DFT results

(010) Na₂MnCl₄ surface (Pbam, No. 55), t_film = 17.6 Å; r²SCAN; net magnetic moment: 0.7 μB/atom
Heusler MnNi₂Ge; GGA-PBEsol; net magnetic moment: 1.0 μB/atom
(001) Cr₂TiS₄ surface (C2/m, No. 12), t_film = 15.8 Å; r2SCAN+rVV10; net magnetic moment: 0.9 μB/atom
CoCu₂ (I4/mmm, No. 139); GGA-PBE; net magnetic moment: 0.5 μB/atom
TaNb₂VO₈ (P1̄, No. 2); r²SCAN; net magnetic moment: 0.3 μB/atom
brucite-type H₂NiO₂; r2SCAN+rVV10; net magnetic moment: 0.4 μB/atom
(001) CoNi₄ surface (C2/m, No. 12), t_film = 5.2 Å; WC; net magnetic moment: 0.9 μB/atom
(100) Cu2Sb-type MnAlGe surface, t_film = 3.8 Å; GGA-PBE; net magnetic moment: 1.0 μB/atom
MnCoCuAl (P4mm), (110) surface, 6.3 Å film; GGA-PBE (remark: not the ground state); net magnetic moment: 1.2 μB/atom
Ru, film, in (111) orientation,, thickness ≈ 11 Å, Co substituted for the outermost Ru; GGA-PBE; net magnetic moment: 0.7 μB/atom
Fe₂AlO₄ spinel (Fd3̄m, No. 227); r²SCAN; net magnetic moment: 1.3 μB/atom
SnMgTiTe4 (R3m), sheet, 2 layers; rVV10; net magnetic moment: 0.1 μB/atom